Computed values

1. Cd6ZrO8 (Fm-3m): vdW-DF2 lowest zone-centre optic mode frequency (negative when imaginary) 44.80 1/cm
2. ordered Cd0.25Mg0.75Se0.5S0.25Te0.25 (Cm): r2SCAN cell volume per atom 27.6 A^3/atom